First-principles data

1. C (Fd-3m), B migration by the interstitial mechanism, path: the lowest for long-range travel, charge -1: DFT (PBEsol) migration barrier 3.55 eV
2. hexagonal TaN (#187), Cu diffusion via vacancies, Ta-site substitutional–vacancy pair, vacancy also on the Ta site: PBEsol on r2SCAN geometries (remark: not checked against measurements; activation energies built on it missed their lab check) migration barrier (within the (001) plane) 3.11 eV, upper bound on the migration barrier (in all three dimensions) 4.37 eV, top of the highest hop in which the guest moves (above the lowest guest-vacancy pair) 1.08 eV